First-principles data

Calculations on the band of the symmetric Si-H stretch of SiH2 bonded to Cl and O (one mode per cell) at the reacting site after the step O-SiMe3* + SiH2Cl2 → O-SiH2Cl* + SiMe3Cl (earlier: SiMe3(NMe2) binds at O-H and loses NMe2 as HNMe2) on hydroxylated α-cristobalite SiO$_2$(101) (single silanols, 4.9 OH/nm²) (cell area 1.6 nm²) with r2SCAN+rVV10 (remark: not checked against measurements; the product may have lower forms) yield an integrated IR absorption intensity per cell, polarised along the surface normal of 20 km/mol.
With r2SCAN+rVV10, we obtain for the band of the C-C stretch of CH3 bonded to C (mixed with the skeletal bend at C bonded to two C and O; the 3rd highest in wavenumber of 3 such; 2 modes per cell) at the reacting site after the step Cu(acac)2 → Cu(acac)* + acac* on pristine Ru(0001) (cell area 1.0 nm²) (remark: not checked against measurements; the product may have lower forms) an integrated IR absorption intensity per cell, polarised along the surface normal of 0.4 km/mol.
With r2SCAN+rVV10, we obtain for the band of the Si-B stretch of BH3 bonded to Si (one mode per cell) at the reacting site after the step B2H6(g) → BH3* + BH3(g) (at two neighbouring top atoms (bare Si and bare Si)) on otherwise H-passivated (111) surface of Si (cell area 1.2 nm²) (remark: not checked against measurements; the product may have lower forms) an integrated IR absorption intensity per cell, polarised along the surface normal of 2.9 km/mol.
Calculations on the band of the antisymmetric C-H stretch of CH3 bonded to N (the highest in wavenumber of 3 such; 5 modes per cell) at the reacting site after the step N-H* + Hf(NMe2)4 → N-Hf(NMe2)3* + HNMe2 on (10$\bar{1}$0) surface of β-Si$_3$N$_4$ bearing 4.5 NH$_2$ and 4.5 NH per square nanometer (cell area 1.3 nm²) with PBEsol (remark: not checked against measurements; the product may have lower forms; rough, from few k-points) yield a total in-plane IR intensity per cell (both components added) of 110 km/mol.
With rev-vdW-DF2, we obtain for the band of the Ir-H stretch of IrH bonded to 9 Ir and Si (one mode per cell) at the reacting site after the step SiH3* → SiH2* + H* (earlier: SiH4 dissociates at its bond to H) on pristine Ir(111) (cell area 1.0 nm²) (remark: not checked against measurements; one H had left the Si atom beforehand, which the equation doesn't show; the product may have lower forms) an integrated IR absorption intensity per cell, polarised along the surface normal of 0.4 km/mol.
Calculations on the band of the rock of CH3 bonded to C (mixed with the torsion of CH3 bonded to C; skeletal bend at CH bonded to two C and N; the 8th highest in wavenumber of 8 such; one mode per cell) at the reacting site after the step SiH3(NiPr2) → SiH3* + NiPr2* on bare Mo(110) (1.1 nm² cell) with PBEsol (remark: not checked against measurements; the product may have lower forms) yield an integrated IR absorption intensity per cell, polarised along the surface normal of 0.0 km/mol.
Calculations on the band of the symmetric C-H stretch of CH3 bonded to C (3 modes per cell) at the reacting site before the step O-H* + O-SiH2(NHtBu)* → (O)2SiH2* + tBuNH2 (earlier: SiH2(NHtBu)2 binds at O-H and loses NHtBu as tBuNH2) on a-InGaZnO$_4$ (6.9 OH/nm²) (cell area 1.2 nm²) with PBEsol (remark: not checked against measurements; one small patch, and a learned potential made the glass; rough, from few k-points) yield a total in-plane IR intensity per cell (both components added) of 53 km/mol.
With r2SCAN+rVV10, we obtain for the band of the O-H stretch of hydrogen-bonded OH bonded to two Hf (one mode per cell) at the reacting site after the step O-H* + O-MoO2Cl* → (O)2MoO2* + HCl (earlier: MoO2Cl2 binds at O-H and loses Cl as HCl) on hydroxylated m-HfO$_2$(001) with 7.6 bridging OH/nm² (cell area 1.1 nm²) (remark: not checked against measurements; the product may have lower forms) an integrated IR absorption intensity per cell, polarised along the surface normal of 4.5 km/mol.